Calculated properties

compound, symmetry, case, method, remark, isotropic ¹⁷⁷Hf hyperfine coupling a [MHz], axial ¹⁷⁷Hf hyperfine coupling b (A∥ = a + 2b) [MHz]
monoclinic HfO2, P21/c, "Sc on Hf's site next to a vacancy of O, charge 0, spin 1/2, on the O site with 3 Hf at a mean 2.08 Å, about C1 symmetry, nucleus: Hf with 6 O at 2.04 to 2.22 Å, 3.43 Å from the atom with the most spin", HSE, "hardly checked against measurements for such a metal; the orbital term is left out, and may be large; the isotropic part lacks core polarization", 83.4, 9.77
HfZrO4, Pc, "Zn on Hf's site, polar orthorhombic phase, Hf and Zr in alternate (001) planes, charge -1, spin 1/2, about C1 symmetry, nucleus: Hf with 7 O at 2.03 to 2.27 Å, 4.69 Å from the atom with the most spin", PBEsol on HSE06 geometries, this charge is never the stable one; the isotropic part lacks core polarization, 2.41, 1.27